Relaxed structures from a DFT study of C on Si's site near the interface of SiO2 on the polar faces of 4H-SiC (model 3)

They can include metastable forms and reference structures, such as a clean host or a free molecule. Learned potentials proposed many of the starting structures, and made any amorphous part.

A periodic cell (C92H8O62Si118, charge -1, net moment 1 μB), relaxed in r2SCAN:
280
Lattice="11.0972 0 0 -0.4268 11.089 0 -0.2774 0.1456 26.3739" pbc="T T T"
C 4.118 4.489 0.585
C 3.274 7.479 0.587
C 0.039 0.045 0.746
C 8.034 0.782 0.664
C 5.03 1.518 0.691
C 1.959 2.175 0.746
C 10.13 3.004 0.722
C 7.135 3.76 0.661
C 1.154 5.213 0.737
C 5.512 9.64 0.675
C 9.297 5.96 0.782
C 6.313 6.703 0.753
C 0.335 8.165 0.786
C 8.512 8.974 0.812
C 2.417 10.403 0.839
Si 3.716 2.746 1.224
Si 9.773 1.255 1.269
Si 6.74 2.022 1.298
Si 0.726 3.489 1.33
Si 8.848 4.235 1.31
Si 5.847 4.974 1.289
Si 2.866 5.732 1.256
Si 8.03 7.196 1.337
Si 5.014 7.935 1.295
Si 4.192 10.877 1.278
Si -0.105 6.448 1.359
Si 2.031 8.649 1.371
Si 10.23 9.437 1.4
Si 7.178 10.178 1.363
Si 1.626 0.535 1.616
C 9.732 1.265 3.196
C 6.729 2.012 3.19
C 3.724 2.751 3.157
C 0.748 3.488 3.224
C 8.856 4.226 3.207
C 5.859 4.969 3.184
C 2.886 5.719 3.171
C -0.096 6.449 3.245
C 8.018 7.206 3.224
C 5.012 7.931 3.194
C 7.169 10.153 3.236
C 4.171 10.878 3.195
C 2.041 8.655 3.258
C 10.179 9.415 3.279
C 1.616 0.532 3.406
Si 6.304 0.288 3.845
Si 8.441 2.498 3.832
Si 5.439 3.245 3.814
Si 2.461 3.99 3.824
Si 7.577 5.463 3.831
Si 4.585 6.204 3.826
Si 6.726 8.421 3.846
Si 3.346 1.037 3.882
Si 0.313 1.782 3.904
Si 10.566 4.725 3.856
Si 1.612 6.932 3.868
Si 9.728 7.685 3.877
Si 3.745 9.157 3.859
Si 0.769 9.874 3.944
Si 8.882 10.641 3.871
C 6.305 0.28 5.739
C 8.441 2.498 5.731
C 5.447 3.242 5.715
C 2.466 3.986 5.729
C 7.581 5.461 5.729
C 4.59 6.202 5.724
C 6.725 8.415 5.741
C 3.333 1.031 5.769
C 0.324 1.773 5.784
C 10.575 4.726 5.751
C 1.614 6.936 5.761
C 9.722 7.682 5.768
C 3.743 9.158 5.754
C 0.764 9.886 5.817
C 8.873 10.634 5.764
Si 1.615 0.537 6.409
Si 9.717 1.27 6.387
Si 6.729 2.008 6.353
Si 3.746 2.76 6.37
Si 0.761 3.5 6.387
Si 8.867 4.229 6.359
Si 5.87 4.969 6.35
Si 2.891 5.707 6.377
Si -0.093 6.451 6.392
Si 8.01 7.186 6.371
Si 5.017 7.921 6.375
Si 2.044 8.654 6.414
Si 10.147 9.401 6.418
Si 7.161 10.136 6.375
Si 4.175 10.878 6.386
C 6.729 2.001 8.234
C 3.741 2.756 8.249
C 8.875 4.231 8.239
C 5.868 4.969 8.235
C 1.61 0.535 8.301
C 9.722 1.264 8.261
C 0.765 3.497 8.273
C 2.888 5.709 8.266
C -0.088 6.46 8.28
C 8.016 7.186 8.253
C 5.013 7.915 8.262
C 2.039 8.656 8.301
C 10.15 9.404 8.307
C 7.163 10.126 8.262
C 4.166 10.872 8.266
Si 7.159 3.736 8.845
Si 8.018 0.766 8.879
Si 5.013 1.517 8.874
Si 2.046 2.266 8.922
Si 10.15 2.986 8.885
Si 4.158 4.474 8.893
Si 1.185 5.224 8.918
Si 9.301 5.962 8.89
Si 6.311 6.695 8.878
Si 3.309 7.422 8.935
Si 8.448 8.897 8.93
Si 5.451 9.638 8.892
Si 2.461 10.38 8.93
Si 10.566 11.131 8.943
Si 0.334 8.18 8.958
C 7.162 3.737 10.707
C 8.019 0.753 10.755
C 5.007 1.51 10.75
C 2.05 2.272 10.821
C 10.151 2.976 10.762
C 4.149 4.474 10.781
C 1.178 5.229 10.809
C 9.315 5.964 10.77
C 6.318 6.697 10.754
C 3.299 7.416 10.847
C 8.459 8.886 10.839
C 5.451 9.628 10.771
C 2.456 10.378 10.827
C 0.337 8.192 10.876
C -0.537 11.138 10.852
Si 6.73 2.003 11.301
Si 8.881 4.229 11.33
Si 5.875 4.969 11.325
Si 1.611 0.546 11.447
Si 0.743 3.505 11.415
Si 5.025 7.901 11.409
Si 7.162 10.118 11.403
Si 4.179 10.866 11.394
Si 9.684 1.282 11.467
Si 3.774 2.757 11.457
Si 2.87 5.683 11.491
Si -0.091 6.458 11.476
Si 8.024 7.14 11.453
Si 2.045 8.668 11.534
Si 10.151 9.421 11.532
C 6.729 1.978 13.108
C 8.905 4.237 13.144
C 5.854 4.976 13.141
C 1.617 0.58 13.32
C 0.715 3.521 13.276
C 5.024 7.868 13.279
C 7.149 10.094 13.271
C 4.2 10.853 13.264
C 9.644 1.298 13.425
C 3.813 2.754 13.401
C 2.859 5.652 13.448
C -0.08 6.467 13.371
C 8.023 7.097 13.375
C 2.066 8.682 13.504
C 10.153 9.448 13.484
Si 6.328 0.311 13.78
Si 3.381 1.004 13.891
Si 0.284 1.821 13.877
Si 8.29 2.648 13.899
Si 5.654 3.283 13.9
Si 10.507 4.748 13.938
Si 7.54 5.248 13.903
Si 4.622 6.126 13.885
Si 6.737 8.337 13.867
Si 2.405 3.866 14.002
Si 9.716 7.664 14.031
Si 3.849 9.143 13.991
Si 8.784 10.643 14.03
Si 1.601 6.926 14.103
Si 0.794 9.994 14.088
C 7.158 3.716 15.125
O 6.436 0.513 15.391
O 3.467 0.795 15.501
O 0.273 2.033 15.505
O 10.225 4.848 15.527
O 4.801 5.954 15.498
H 9.702 7.644 15.508
O 6.686 8.234 15.49
O 2.174 3.44 15.615
O 4.216 9.137 15.616
O 0.947 10.33 15.72
O 8.447 10.632 15.653
O 1.557 6.925 15.754
H 7.216 3.702 16.209
C 1.23 2.629 16.264
Si 2.346 0.293 16.544
Si 5.536 8.738 16.52
Si 7.103 11.095 16.474
O 1.747 1.721 17.13
Si 4.66 6.05 17.102
Si 10.211 4.699 17.197
Si 1.654 6.359 17.299
O 6.293 9.941 17.302
O 7.914 1.235 17.4
O 5.16 7.539 17.533
O 0.681 5.127 17.562
O 3.151 5.82 17.551
O 9.592 3.388 17.717
O 5.533 4.895 17.794
O 9.47 6.072 17.838
O 2.589 10.68 17.812
O 1.473 7.545 18.412
Si 7.793 1.837 18.87
O 7.109 3.292 19.061
Si 5.736 4.119 19.194
Si 9.539 6.457 19.394
Si 2.566 10.563 19.418
O 4.479 3.149 19.538
O 6.673 0.83 19.608
O 10.332 7.862 19.679
O 9.123 1.594 19.761
Si 0.819 8.18 19.755
O 3.865 9.662 19.802
O 1.206 9.762 19.817
O 8.041 6.681 19.945
O 3.045 0.944 20.116
O 10.313 5.289 20.257
O 5.869 5.22 20.377
O 5.797 7.87 20.536
Si 3.879 2.209 20.72
Si 6.689 6.55 20.785
Si 4.768 9.025 20.988
Si 6.37 0.695 21.188
O 1.339 7.583 21.189
Si 9.136 1.715 21.353
O 5.096 1.605 21.603
O 5.63 10.246 21.63
O 2.985 3.119 21.716
Si 10.375 4.582 21.7
O 9.542 3.205 21.785
O 10.174 0.666 22.015
O 7.675 1.293 21.957
O 3.746 8.33 22.034
O 2.954 5.787 22.088
O 0.765 4.334 22.276
Si 2.497 7.338 22.283
O 7.083 6.389 22.36
Si 2.357 4.349 22.545
O 9.637 5.572 22.735
O 8.735 9.64 23.253
Si 8.252 5.994 23.392
Si 9.506 11.057 23.436
O 2.035 7.601 23.86
O -0.127 10.991 24.124
O 2.701 4.24 24.155
O 8.66 7.267 24.291
Si 8.062 8.733 24.41
O 9.043 0.828 24.472
O 7.773 4.906 24.47
O 6.454 8.616 24.523
O 5.277 4.126 24.598
O 7.143 2.425 24.66
O 3.963 9.12 24.7
O 5.967 11.101 24.666
O 4.107 6.419 24.77
Si 3.178 7.734 25.049
Si 3.914 4.83 25.08
Si 7.601 0.989 25.181
Si 6.762 3.879 25.175
Si 5.393 9.674 25.192
Si 0.823 0.38 25.561
O 1.364 1.956 25.7
O 8.551 9.419 25.787
O 1.75 10.54 25.789
H 4.76 1.644 25.966
H 9.887 3.171 25.997
H 0.824 5.351 26.012
H 6.056 6.852 26.032
H 9.051 6.124 26.066
H 0.058 8.324 26.062

A periodic cell (C92H8O62Si118), relaxed in r2SCAN:
280
Lattice="11.0972 0 0 -0.4268 11.089 0 -0.2774 0.1456 26.3739" pbc="T T T"
C 4.124 4.503 0.609
C 3.277 7.489 0.576
C 0.042 0.057 0.741
C 8.035 0.794 0.661
C 5.031 1.531 0.693
C 1.962 2.189 0.747
C 10.132 3.018 0.721
C 7.135 3.771 0.665
C 1.157 5.226 0.739
C 5.509 9.652 0.665
C 9.299 5.972 0.782
C 6.315 6.715 0.753
C 0.336 8.178 0.784
C 8.513 8.988 0.814
C 2.418 10.415 0.835
Si 3.718 2.757 1.233
Si 9.775 1.268 1.266
Si 6.74 2.033 1.301
Si 0.729 3.503 1.329
Si 8.85 4.247 1.311
Si 5.852 4.987 1.3
Si 2.867 5.746 1.261
Si 8.032 7.209 1.336
Si 5.014 7.947 1.29
Si 4.192 10.89 1.276
Si -0.103 6.461 1.36
Si 2.033 8.662 1.365
Si 10.232 9.451 1.4
Si 7.176 10.19 1.359
Si 1.628 0.549 1.614
C 9.733 1.28 3.193
C 6.731 2.026 3.192
C 3.726 2.765 3.162
C 0.75 3.503 3.224
C 8.858 4.241 3.208
C 5.863 4.985 3.19
C 2.888 5.736 3.174
C -0.094 6.464 3.245
C 8.02 7.221 3.224
C 5.013 7.946 3.19
C 7.168 10.168 3.233
C 4.173 10.892 3.193
C 2.044 8.67 3.255
C 10.181 9.43 3.278
C 1.618 0.547 3.405
Si 6.305 0.303 3.843
Si 8.443 2.513 3.831
Si 5.441 3.26 3.815
Si 2.462 4.006 3.824
Si 7.58 5.479 3.832
Si 4.588 6.22 3.826
Si 6.727 8.437 3.843
Si 3.348 1.052 3.882
Si 0.315 1.797 3.901
Si 10.569 4.74 3.854
Si 1.614 6.948 3.867
Si 9.729 7.7 3.874
Si 3.747 9.173 3.856
Si 0.772 9.889 3.94
Si 8.883 10.657 3.867
C 6.306 0.298 5.739
C 8.442 2.515 5.732
C 5.449 3.259 5.718
C 2.468 4.004 5.73
C 7.583 5.479 5.731
C 4.593 6.221 5.726
C 6.726 8.432 5.74
C 3.335 1.048 5.77
C 0.326 1.791 5.783
C 10.577 4.743 5.751
C 1.617 6.954 5.761
C 9.725 7.699 5.767
C 3.745 9.177 5.754
C 0.767 9.904 5.815
C 8.874 10.651 5.761
Si 5.872 4.987 6.349
Si 1.617 0.556 6.404
Si 9.719 1.288 6.383
Si 6.73 2.025 6.351
Si 3.748 2.777 6.368
Si 0.763 3.518 6.384
Si 8.869 4.246 6.356
Si 2.894 5.725 6.375
Si -0.09 6.468 6.387
Si 8.013 7.204 6.367
Si 5.02 7.939 6.372
Si 2.048 8.672 6.41
Si 10.149 9.419 6.411
Si 7.162 10.153 6.371
Si 4.178 10.897 6.384
C 6.729 2.021 8.236
C 8.878 4.251 8.239
C 5.869 4.988 8.237
C 1.612 0.557 8.299
C 9.723 1.283 8.26
C 3.742 2.776 8.252
C 0.768 3.517 8.274
C 2.891 5.727 8.268
C -0.084 6.479 8.279
C 8.019 7.206 8.252
C 5.016 7.936 8.263
C 2.043 8.678 8.302
C 10.152 9.424 8.304
C 7.164 10.145 8.261
C 4.17 10.895 8.268
Si 7.162 3.756 8.839
Si 10.996 0.062 8.935
Si 8.018 0.786 8.872
Si 5.012 1.54 8.878
Si 2.049 2.286 8.919
Si 10.152 3.006 8.877
Si 4.159 4.492 8.893
Si 1.188 5.244 8.914
Si 9.305 5.982 8.882
Si 6.314 6.715 8.873
Si 3.313 7.44 8.93
Si 0.337 8.2 8.948
Si 8.45 8.918 8.923
Si 5.453 9.659 8.889
Si 2.465 10.405 8.922
C 7.166 3.758 10.703
C -0.107 0.071 10.85
C 8.016 0.775 10.75
C 5.002 1.538 10.764
C 2.053 2.293 10.826
C 10.154 2.996 10.758
C 4.15 4.493 10.79
C 1.183 5.247 10.814
C 9.323 5.987 10.767
C 6.322 6.717 10.753
C 3.303 7.434 10.847
C 8.461 8.909 10.837
C 5.451 9.651 10.775
C 2.462 10.411 10.819
C 0.343 8.217 10.868
Si 6.73 2.026 11.296
Si 8.883 4.25 11.313
Si 5.879 4.988 11.316
Si 1.613 0.569 11.445
Si 9.682 1.3 11.448
Si 0.747 3.52 11.406
Si 8.029 7.162 11.441
Si 5.029 7.921 11.404
Si 7.163 10.142 11.397
Si 4.181 10.892 11.398
Si 3.766 2.784 11.478
Si 2.875 5.7 11.495
Si -0.081 6.486 11.463
Si 2.055 8.703 11.505
Si 10.153 9.442 11.519
C 6.727 2.006 13.107
C 8.909 4.262 13.133
C 5.861 4.992 13.132
C 1.617 0.607 13.331
C 0.712 3.529 13.276
C 5.032 7.886 13.28
C 7.151 10.119 13.272
C 4.205 10.884 13.278
C 9.638 1.315 13.401
C -0.057 6.498 13.377
C 8.033 7.118 13.368
C 2.084 8.734 13.447
C 3.796 2.786 13.466
C 2.863 5.67 13.475
C 10.157 9.468 13.48
Si 6.334 0.34 13.782
Si 3.38 1.025 13.919
Si 0.27 1.829 13.868
Si 8.293 2.667 13.88
Si 5.655 3.309 13.905
Si 10.523 4.768 13.869
Si 7.543 5.274 13.889
Si 4.638 6.14 13.882
Si 6.748 8.36 13.853
Si 1.648 7.002 14.048
Si 9.722 7.689 14.019
Si 3.861 9.168 13.983
Si 8.787 10.668 14.018
Si 2.361 3.883 14.081
Si 0.799 10.011 14.067
C 7.174 3.743 15.122
O 6.453 0.558 15.399
O 3.457 0.808 15.533
O 0.147 1.998 15.502
O 10.236 4.836 15.492
O 4.888 5.941 15.49
H 9.712 7.656 15.502
O 6.722 8.266 15.48
O 4.233 9.139 15.619
O 1.953 3.526 15.706
O 1.741 7.206 15.687
O 0.946 10.315 15.708
O 8.466 10.685 15.653
H 7.183 3.744 16.207
C 0.99 2.622 16.391
Si 2.32 0.282 16.545
Si 5.566 8.748 16.508
Si 7.115 11.112 16.468
Si 10.632 4.77 17.047
O 1.649 1.672 17.116
Si 4.734 6.048 17.086
Si 1.867 6.747 17.233
O 0.224 3.314 17.301
O 6.307 9.958 17.296
O 7.908 1.219 17.474
O 0.636 5.807 17.523
O 3.197 5.893 17.485
O 5.245 7.531 17.522
O 5.506 4.85 17.823
O 2.534 10.692 17.844
O 9.424 5.258 18.028
O 1.807 7.854 18.411
Si 7.594 1.669 18.973
O 7.012 3.172 19.047
Si 5.689 4.083 19.234
Si 9.64 6.134 19.41
O 10.496 7.538 19.398
Si 2.5 10.536 19.45
O 4.434 3.142 19.644
O 6.529 0.663 19.681
Si 0.874 8.168 19.715
O 8.988 1.619 19.798
O 8.152 6.548 19.893
O 3.79 9.613 19.856
O 1.102 9.783 19.866
O 3.003 0.916 20.143
O 10.421 5.096 20.392
O 5.926 5.2 20.379
O 5.882 7.859 20.44
Si 6.771 6.535 20.734
Si 3.826 2.158 20.794
Si 4.753 8.908 20.966
O 1.327 7.569 21.163
Si 6.268 0.567 21.291
Si 9.038 1.667 21.407
O 5.028 1.52 21.676
O 5.547 10.122 21.71
O 2.926 3.025 21.809
O 9.375 3.158 21.892
Si 10.343 4.446 21.866
O 10.135 0.646 21.998
O 7.598 1.171 21.99
O 3.799 8.087 21.974
O 2.769 5.664 22.103
O 7.157 6.44 22.309
Si 2.456 7.246 22.279
O 0.678 4.083 22.49
Si 2.278 4.227 22.66
O 9.65 5.542 22.807
O 8.753 9.633 23.253
Si 8.252 6.014 23.411
Si 9.514 11.052 23.442
O 2.03 7.594 23.843
O -0.113 11.02 24.11
O 2.682 4.191 24.244
O 8.673 7.281 24.303
Si 8.068 8.744 24.42
O 9.041 0.826 24.462
O 7.703 4.949 24.466
O 6.462 8.626 24.519
O 5.253 4.088 24.614
O 7.174 2.444 24.652
O 3.972 9.107 24.665
O 5.964 11.114 24.657
O 4.089 6.397 24.752
Si 3.179 7.728 25.036
Si 3.911 4.818 25.118
Si 7.602 0.999 25.18
Si 6.747 3.88 25.184
Si 5.39 9.682 25.182
Si 0.83 0.394 25.559
O 1.37 1.969 25.7
O 8.554 9.439 25.789
O 1.754 10.55 25.783
H 4.757 1.66 25.968
H 9.89 3.186 25.996
H 0.827 5.365 26.013
H 6.059 6.856 26.032
H 9.056 6.134 26.066
H 0.057 8.336 26.06

A periodic cell (C92H8O62Si118, charge +2), relaxed in r2SCAN:
280
Lattice="11.0972 0 0 -0.4268 11.089 0 -0.2774 0.1456 26.3739" pbc="T T T"
C 4.118 4.498 0.584
C 3.275 7.49 0.581
C 0.034 0.045 0.735
C 8.029 0.785 0.657
C 5.029 1.526 0.681
C 1.965 2.161 0.718
C 10.131 3.005 0.713
C 7.133 3.763 0.654
C 1.158 5.212 0.727
C 6.31 6.708 0.744
C 5.51 9.645 0.666
C 9.297 5.963 0.771
C 0.334 8.169 0.772
C 8.508 8.974 0.796
C 2.42 10.423 0.812
Si 3.722 2.762 1.22
Si 9.757 1.26 1.264
Si 6.739 2.03 1.29
Si 0.713 3.501 1.33
Si 8.84 4.242 1.301
Si 5.846 4.981 1.284
Si 2.867 5.742 1.255
Si 8.023 7.2 1.328
Si 5.012 7.943 1.289
Si 4.199 10.888 1.274
Si -0.112 6.452 1.352
Si 2.021 8.65 1.366
Si 10.218 9.438 1.394
Si 7.171 10.184 1.354
Si 1.599 0.536 1.62
C 9.732 1.269 3.19
C 6.73 2.016 3.185
C 3.723 2.756 3.15
C 0.753 3.489 3.215
C 8.858 4.23 3.2
C 5.861 4.975 3.179
C 2.887 5.727 3.167
C -0.094 6.454 3.236
C 8.019 7.21 3.217
C 5.013 7.937 3.188
C 2.042 8.667 3.248
C 7.17 10.156 3.229
C 4.172 10.885 3.189
C 10.179 9.42 3.271
C 1.616 0.537 3.403
Si 6.304 0.294 3.84
Si 8.438 2.505 3.828
Si 5.441 3.253 3.809
Si 2.463 4 3.822
Si 7.576 5.47 3.827
Si 4.587 6.212 3.823
Si 6.724 8.428 3.842
Si 3.349 1.045 3.878
Si 0.307 1.789 3.904
Si 10.562 4.734 3.851
Si 1.612 6.939 3.863
Si 9.724 7.691 3.872
Si 3.748 9.165 3.854
Si 0.765 9.879 3.944
Si 8.878 10.647 3.868
C 6.308 0.286 5.735
C 8.444 2.505 5.727
C 5.449 3.248 5.711
C 2.469 3.994 5.726
C 10.579 4.733 5.745
C 7.585 5.468 5.725
C 4.594 6.21 5.72
C 6.728 8.421 5.738
C 3.746 9.166 5.75
C 3.335 1.038 5.765
C 0.327 1.781 5.781
C 1.617 6.946 5.755
C 9.725 7.689 5.762
C 0.767 9.894 5.814
C 8.876 10.64 5.76
Si 6.733 2.012 6.348
Si 5.874 4.975 6.346
Si 1.62 0.544 6.407
Si 9.72 1.276 6.384
Si 3.751 2.765 6.366
Si 0.766 3.507 6.383
Si 8.871 4.235 6.354
Si 2.898 5.714 6.372
Si -0.087 6.459 6.386
Si 8.014 7.193 6.367
Si 5.022 7.927 6.371
Si 2.051 8.661 6.41
Si 10.151 9.407 6.415
Si 7.164 10.141 6.373
Si 4.179 10.884 6.382
C 6.732 2.01 8.232
C 3.744 2.765 8.248
C 8.879 4.24 8.236
C 5.871 4.978 8.232
C 1.614 0.545 8.301
C 9.726 1.273 8.26
C 0.77 3.507 8.272
C 2.892 5.72 8.262
C -0.084 6.47 8.277
C 8.02 7.196 8.251
C 5.017 7.925 8.26
C 2.043 8.667 8.299
C 10.152 9.413 8.306
C 7.167 10.135 8.262
C 4.17 10.881 8.265
Si 7.164 3.744 8.841
Si 10.998 0.05 8.94
Si 8.023 0.774 8.877
Si 5.017 1.524 8.873
Si 2.052 2.273 8.917
Si 10.155 2.995 8.88
Si 4.164 4.482 8.888
Si 1.191 5.235 8.911
Si 9.307 5.971 8.885
Si 6.317 6.703 8.875
Si 3.316 7.432 8.93
Si 8.453 8.906 8.929
Si 5.457 9.646 8.89
Si 2.467 10.388 8.926
Si 0.34 8.189 8.954
C 7.167 3.747 10.703
C 8.023 0.765 10.757
C 5.01 1.521 10.755
C 2.055 2.282 10.823
C 10.156 2.987 10.762
C 4.153 4.485 10.781
C 1.184 5.243 10.807
C 9.321 5.976 10.767
C 6.323 6.708 10.752
C 3.304 7.43 10.845
C 8.464 8.897 10.84
C 5.457 9.638 10.772
C 2.462 10.39 10.826
C -0.107 0.06 10.854
C 0.342 8.207 10.874
Si 6.733 2.017 11.302
Si 8.88 4.244 11.323
Si 5.88 4.982 11.322
Si 1.616 0.553 11.439
Si 0.748 3.521 11.397
Si 5.031 7.913 11.409
Si 7.166 10.13 11.405
Si 4.185 10.875 11.394
Si 9.684 1.294 11.461
Si 3.778 2.768 11.451
Si 2.878 5.702 11.478
Si -0.088 6.476 11.469
Si 8.027 7.153 11.451
Si 2.049 8.683 11.53
Si 10.151 9.432 11.533
C 6.736 1.99 13.112
C 8.911 4.248 13.139
C 5.863 4.985 13.138
C 1.621 0.589 13.326
C 0.727 3.537 13.278
C 5.033 7.877 13.28
C 7.157 10.107 13.275
C 4.208 10.86 13.267
C 9.651 1.315 13.438
C 3.817 2.763 13.425
C -0.07 6.486 13.367
C 8.031 7.108 13.374
C 2.871 5.676 13.451
C 2.074 8.7 13.498
C 10.156 9.461 13.492
Si 6.336 0.323 13.787
Si 0.289 1.827 13.819
Si 3.394 1 13.89
Si 8.289 2.668 13.904
Si 5.671 3.3 13.91
Si 2.425 3.909 13.937
Si 10.508 4.774 13.909
Si 7.545 5.268 13.904
Si 4.644 6.139 13.895
Si 6.745 8.35 13.87
Si 9.716 7.677 14.037
Si 3.859 9.148 13.998
Si 8.783 10.655 14.045
Si 1.608 6.956 14.101
Si 0.794 9.993 14.085
C 7.17 3.738 15.132
O 6.432 0.527 15.396
O 3.464 0.792 15.511
O 0.393 2.024 15.506
O 10.248 4.848 15.507
O 4.833 5.937 15.5
H 9.708 7.647 15.514
O 6.697 8.246 15.489
O 4.218 9.136 15.625
O 2.171 3.43 15.665
O 1.58 6.975 15.747
O 0.951 10.328 15.732
O 8.449 10.672 15.666
C 1.453 2.454 16.098
H 7.199 3.724 16.217
Si 5.548 8.733 16.529
Si 7.092 11.103 16.488
Si 2.4 0.203 16.563
O 1.824 1.747 17.107
Si 4.699 6.038 17.11
Si 10.299 4.738 17.159
Si 1.705 6.425 17.296
O 6.288 9.944 17.305
O 7.859 1.231 17.448
O 0.739 5.173 17.517
O 3.178 5.838 17.53
O 5.199 7.526 17.534
O 9.897 3.282 17.577
O 5.527 4.858 17.811
O 9.434 5.949 17.867
O 2.6 10.664 17.86
O 1.504 7.582 18.416
Si 7.647 1.722 18.95
O 7.066 3.226 19.067
Si 5.709 4.089 19.224
Si 9.528 6.396 19.422
Si 2.544 10.54 19.482
O 4.456 3.121 19.584
O 10.333 7.799 19.638
O 6.554 0.733 19.674
O 9.028 1.57 19.774
Si 0.804 8.17 19.766
O 1.161 9.76 19.827
O 3.83 9.631 19.862
O 8.034 6.638 19.953
O 3.013 0.931 20.14
O 10.31 5.217 20.254
O 5.862 5.197 20.392
O 5.79 7.854 20.524
Si 3.848 2.186 20.769
Si 6.675 6.534 20.795
Si 4.745 8.973 21.03
O 1.311 7.578 21.198
Si 6.303 0.632 21.277
Si 9.079 1.693 21.371
O 5.043 1.565 21.671
Si 10.338 4.54 21.722
O 5.578 10.188 21.72
O 2.94 3.085 21.753
O 9.461 3.19 21.795
O 10.152 0.665 22.007
O 7.632 1.24 21.988
O 2.877 5.744 22.102
O 3.739 8.245 22.059
O 0.709 4.26 22.326
Si 2.457 7.299 22.299
O 7.06 6.402 22.371
Si 2.302 4.308 22.579
O 9.611 5.576 22.713
O 8.729 9.635 23.246
Si 8.236 6 23.391
Si 9.499 11.049 23.424
O 2.007 7.588 23.877
O -0.126 10.986 24.111
O 2.671 4.224 24.187
O 8.66 7.266 24.295
Si 8.057 8.728 24.402
O 9.052 0.818 24.479
O 7.76 4.918 24.476
O 6.449 8.616 24.526
O 5.262 4.108 24.598
O 7.157 2.43 24.652
O 3.95 9.123 24.696
O 5.961 11.107 24.66
O 4.1 6.413 24.764
Si 3.174 7.73 25.035
Si 3.904 4.825 25.072
Si 7.601 0.99 25.166
Si 6.754 3.879 25.161
Si 5.385 9.678 25.174
Si 0.8 0.378 25.547
O 1.388 1.951 25.708
O 8.552 9.418 25.781
O 1.769 10.589 25.791
H 4.76 1.652 25.956
H 9.887 3.173 25.988
H 0.83 5.349 26.002
H 6.052 6.856 26.023
H 0.052 8.325 26.047
H 9.048 6.129 26.054
